Simulation summary

- BaCaRe2H18 [P-3m1, no. 164]: HSE06@PBE calculated energy gap 4.72 eV
- MnP-type ZrTe: MACE-MPA-0 (machine-learned potential) formation energy -0.90 eV per atom
- Ca4SiGe [P4/mmm, no. 123], As-for-Ge substitution (AsGe), site fraction 1/4: DFT-PBE (remark: doubtful: it includes the strain energy of another functional's geometry) substitutional energy -0.91 eV
- Ti3TaNi2Al6 [P2/m, no. 10], (100) slab, d_slab = 6.7 Å: DFT-PBEsol density of states within about 0.2 eV of the Fermi energy 0.808 states/eV per atom
- In2AlSb3 [I-4m2, no. 119], (100) slab, d_slab = 4.6 Å: DFT-PBE mean NN distance 2.748 Å, film thickness t from the outermost nuclear positions 3.389 Å, shortest interatomic contact 2.647 Å
- Nb2WV3C3 [R3, no. 146]: TPSS mixing energy relative to NbVC and WVC in the P3m1 structure -8.457 meV atom⁻¹
- Ti2GeO6 [C2, no. 5]: DFT-PBE formation energy -2.56 eV per atom
- wurtzite InAs [P63mc, no. 186], (10-10) slab, d_slab = 11.2 Å: SevenNet-l3i5 (machine-learned potential) surface energy 0.42 J m-2; vs experiment: InAs (F-43m): surface energy 0.43 J/m² (single crystal, (110) face, indentation)
- FeCo2, (0001) film, film thickness ~12 Å, {111}-oriented with respect to the parent cubic axes, Pd in place of the outermost Co: DFT-PBE mean NN distance 2.496 Å, vertical distance between the top and bottom atoms 10.68 Å, distance from a substituent to the closest unsubstituted atom of the slab 2.664 Å
- YNbO4 [P21]: DFT-PBEsol frequency of the lowest Γ-point optical mode (negative values denote imaginary frequencies) 113.8 cm⁻¹
- Al5P3Sb2 [R3m], (11-20) surface, 8.2 Å film: DFT-PBE ionization potential (IP) 5.12 eV
- γ-TiCu [P4/nmm, no. 129], (001) slab, d_slab = 17.5 Å: DFT-PBE density of states within about 0.2 eV of the Fermi energy 0.932 states/eV per atom